PBE0-D3(BJ) gives gaseous PMe2F a magnitude of the dipole moment of 2.14 D, a highest occupied molecular orbital (HOMO) energy of -6.87 eV, a computed E<sub>gap</sub> (HOMO-LUMO) of 6.69 eV, a zero point energy of 203.3 kJ mol⁻¹, a standard molar entropy S°_m(298 K) of 313 J/(mol K) and a harmonic wavenumber of the strongest infrared band of 775 cm⁻¹.
scalar-relativistic r2SCAN gives the O + Cu system (two neutral atoms in free space) (lowest-lying state found, taken as positive with the positive pole at Cu) a net electric dipole at a pair distance of 0.9 Å of 0.12 D, a net electric dipole at a pair distance of 1 Å of 0.87 D, a net electric dipole at a pair distance of 1.1 Å of 0.99 D, a net electric dipole at a pair distance of 1.2 Å of 1.93 D, a net electric dipole at a pair distance of 1.3 Å of 2.69 D and a net electric dipole at a pair distance of 1.4 Å of 3.27 D.
ωB97X-D3(BJ) predicts that gaseous CrO2(SiH3)Cl (remark: a species has a lower, rearranged form) has a net dipole moment of 2.05 D.
ωB97M-V without VV10//ωB97X-D3(BJ) gives gaseous OsF5 (name: osmium pentafluoride) a net dipole moment of 0.80 D.
ωB97M-V without VV10//ωB97X-D3(BJ) predicts that gaseous AlH2(NHtBu) (name: (tert-butylamido)dihydridoaluminium) has a net dipole moment of 1.36 D.
ωB97M-V without VV10//ωB97X-D3(BJ) gives gaseous Sb(OEt)2 (name: diethoxoantimony) a net dipole moment of 0.10 D.
ωB97M-V without VV10//ωB97X-D3(BJ) predicts that gaseous AlMe(NH2)2 (name: diamido(methyl)aluminium) has a net dipole moment of 0.49 D.
ωB97M-V without VV10//ωB97X-D3(BJ) predicts that gaseous TaCl4(SMe) (name: tetrachloro(methanethiolato)tantalum) has a net dipole moment of 2.10 D.
PBE0-D3(BJ) gives gaseous WOF4(PMe3) a magnitude of the dipole moment of 5.94 D, a highest occupied molecular orbital (HOMO) energy of -7.72 eV, a computed E<sub>gap</sub> (HOMO-LUMO) of 4.82 eV, a zero point energy of 333.3 kJ mol⁻¹, a standard molar entropy S°_m(298 K) of 514 J/(mol K) and a harmonic wavenumber of the strongest infrared band of 659 cm⁻¹.
ωB97M-V without VV10//ωB97X-D3(BJ) predicts that gaseous SnOCl2 (name: dichlorooxotin) has a net dipole moment of 2.57 D.
PBE0-D3(BJ) predicts that gaseous Ni(Me-amd)2 (Me-amd: N,N'-dimethylacetamidinate) has a molecular dipole of 0.01 D, a highest occupied molecular orbital energy of -4.96 eV, a computed ΔE<sub>HOMO</sub>-LUMO of 4.73 eV, a zero-point vibration energy of 689.1 kJ mol⁻¹ and a S° at 298 K of 563 J/(mol K).
scalar-relativistic r2SCAN gives an isolated pair of neutral Li and Zr atoms (lowest electronic state found, positive if the Zr end is positive) a net electric dipole at a pair distance of 2.4 Å of -1.89 D.
PBE0-D3(BJ) predicts that gaseous Hf(NEt2)(OMe)3 has a magnitude of the dipole moment of 0.28 D, a highest occupied molecular orbital (HOMO) energy of -5.85 eV, a computed E<sub>gap</sub> (HOMO-LUMO) of 5.61 eV, a zero point energy of 687.7 kJ mol⁻¹, a standard molar entropy S°_m(298 K) of 627 J/(mol K) and a harmonic wavenumber of the strongest infrared band of 1225 cm⁻¹.
rev-vdW-DF2 predicts that gaseous AlC7ClH17N, the monomer of Al2(tBu)2(NEtMe)2Cl2 (from the crystal with space group P-421c, 4 formula units per primitive cell) has a permanent electric dipole moment (μ) of 2.25 D.
ωB97X-D3(BJ) predicts that gaseous Ru(SiH2Cl)(tmm)Cl(CO)2 (tmm: trimethylenemethane) has a net dipole moment of 5.44 D.
ωB97M-V without VV10//ωB97X-D3(BJ) predicts that gaseous Si3Cl8 (name: octachlorotrisilane) has a net dipole moment of 0.07 D and a static isotropic electronic polarizability α<sub>iso</sub> of 27.2 Å^3.
ωB97X-D3(BJ) predicts that gaseous MoHBr3 has a net dipole moment of 0.32 D.
PBE0-D3(BJ) gives gaseous BMe2(nBu) a magnitude of the dipole moment of 0.06 D, a highest occupied molecular orbital (HOMO) energy of -8.02 eV, a computed E<sub>gap</sub> (HOMO-LUMO) of 7.80 eV, a zero point energy of 521.2 kJ mol⁻¹, a standard molar entropy S°_m(298 K) of 420 J/(mol K) and a harmonic wavenumber of the strongest infrared band of 1326 cm⁻¹.
ωB97X-D3(BJ) predicts that gaseous RuH(chd)I(CO)2 (chd: 1,3-cyclohexadiene) (remark: a species has a lower, rearranged form) has a net dipole moment of 5.53 D.
PBE0-D3(BJ) predicts that gaseous SbMe2(vinyl) has a magnitude of the dipole moment of 0.64 D, a highest occupied molecular orbital (HOMO) energy of -6.56 eV, a computed E<sub>gap</sub> (HOMO-LUMO) of 6.13 eV, a zero point energy of 299.6 kJ mol⁻¹, a standard molar entropy S°_m(298 K) of 383 J/(mol K) and a harmonic wavenumber of the strongest infrared band of 528 cm⁻¹.
ωB97X-D3(BJ) gives gaseous Sc(SiHCl2)Cl2 a net dipole moment of 1.93 D.
PBE0-D3(BJ) predicts that gaseous [NbBr5]2 has a magnitude of the dipole moment of 0.00 D, a highest occupied molecular orbital (HOMO) energy of -8.06 eV, a computed E<sub>gap</sub> (HOMO-LUMO) of 3.56 eV, a zero point energy of 25.4 kJ mol⁻¹, a standard molar entropy S°_m(298 K) of 691 J/(mol K) and a harmonic wavenumber of the strongest infrared band of 310 cm⁻¹.
ωB97M-V without VV10//ωB97X-D3(BJ) predicts that gaseous WOCl4(OH2) (name: aquatetrachlorooxotungsten) has a net dipole moment of 3.59 D.
PBE0-D3(BJ) predicts that gaseous Ga(dmamp) (dmamp: 1-dimethylamino-2-methyl-2-propoxo) has a magnitude of the dipole moment of 3.94 D, a highest occupied molecular orbital (HOMO) energy of -5.86 eV, a computed E<sub>gap</sub> (HOMO-LUMO) of 5.25 eV, a zero point energy of 523.4 kJ mol⁻¹, a standard molar entropy S°_m(298 K) of 440 J/(mol K) and a harmonic wavenumber of the strongest infrared band of 2996 cm⁻¹.
PBE0-D3(BJ) gives gaseous [AlMe2(NMe2)]2 a magnitude of the dipole moment of 0.84 D, a highest occupied molecular orbital (HOMO) energy of -7.04 eV, a computed E<sub>gap</sub> (HOMO-LUMO) of 6.66 eV, a zero point energy of 816.9 kJ mol⁻¹, a standard molar entropy S°_m(298 K) of 581 J/(mol K) and a harmonic wavenumber of the strongest infrared band of 713 cm⁻¹.
rev-vdW-DF2 gives gaseous GaC10H22N, the monomer of Ga2(tBu)4(C2H4N)2 (C2H4N has SMILES [CH-]=NC) (from the crystal with space group P21/c, 2 formula units per primitive cell) a permanent electric dipole moment (μ) of 1.14 D.
PBE0-D3(BJ) gives gaseous V(NtBu)(NH2)3 a magnitude of the dipole moment of 0.47 D, a highest occupied molecular orbital (HOMO) energy of -6.50 eV, a computed E<sub>gap</sub> (HOMO-LUMO) of 5.75 eV, a zero point energy of 532.3 kJ mol⁻¹, a standard molar entropy S°_m(298 K) of 474 J/(mol K) and a harmonic wavenumber of the strongest infrared band of 751 cm⁻¹.
ωB97X-D3(BJ) predicts that gaseous Nb(SiHCl2)Cl4 has a net dipole moment of 0.98 D.
ωB97M-V without VV10//ωB97X-D3(BJ) predicts that gaseous Pt(PMe3) (name: (trimethylphosphine)platinum) has a net dipole moment of 2.13 D.
ωB97M-V without VV10//ωB97X-D3(BJ) gives gaseous TaEtCl (name: chloro(ethyl)tantalum) (remark: a ground state's spin is unsure) a net dipole moment of 3.21 D.
scalar-relativistic r2SCAN gives the V + Cd system (two neutral atoms in free space) (lowest-lying state found, taken as positive with the positive pole at Cd) a net electric dipole at a pair distance of 0.6 Å of -3.28 D, a net electric dipole at a pair distance of 0.7 Å of -2.73 D, a net electric dipole at a pair distance of 0.8 Å of -2.60 D, a net electric dipole at a pair distance of 0.9 Å of -2.91 D, a net electric dipole at a pair distance of 1 Å of -3.45 D and a net electric dipole at a pair distance of 1.1 Å of -4.06 D.
scalar-relativistic r2SCAN gives an isolated pair of neutral Cu and Ga atoms (lowest electronic state found, positive if the Ga end is positive) a net electric dipole at a pair distance of 2 Å of 0.17 D.